DFT results

Calculations on O at the symmetric tilt GB in hcp Ru with boundary plane (10-12) and tilt axis [1-210] (interstitial, 1.46 solute atoms per nm²) with LAK + Landauer transport (remark: the same calculation in r2SCAN missed its lab check on pure metals' clean boundaries; may not be converged) yield a specific resistance added to the clean boundary's of 0.013 fΩ m², a specific resistance of 0.562 fΩ m², a mean electron reflection probability of 49.6 % and a Landauer conductance per area of 0.8811 ×10¹⁵ S/m².
With r2SCAN + Landauer transport, we obtain for interstitial hydrogen impurity in an asymmetric Σ75 coincidence boundary of fcc copper, (3 -4 0)/(2 -11 10), 52.2° (site ranked 1 of 151 from the most stable by a learned potential, 1.04 solute atoms per nm²) (remark: this method missed its lab check on pure metals' clean boundaries; may depend on the cell's size; may not be converged) a specific resistance added to the clean boundary's of 0.012 fΩ m², a specific resistance of 0.208 fΩ m², a mean electron reflection probability of 19.5 % and a Landauer conductance per area of 0.9400 ×10¹⁵ S/m².